First-principles data

Formula & Case & Method & Remark & Island aspect ratio (maximum width/minimum width) & Fraction of the island perimeter made up of steps along [1-10] [%] & Fraction of the island perimeter made up of steps along [1-11] [%] & Fraction of the island perimeter made up of steps along [3-31] [%] & Fraction of the island perimeter made up of steps along [001] [%] \\
\hline
MoSi$_{2}$ & large monolayer-high island on the (110) surface, C11b structure, unreconstructed, Wulff shape at 0 K from the step along [1-10], the step along [1-11], the step along [3-31] and the step along [001] & RPBE on rescaled PBEsol geometries & the same calculation in r2SCAN+rVV10 missed its lab check; not converged with the slab's thickness or the k-mesh & 2.48 & 62 & 38 & 0.0 & 0.0 \\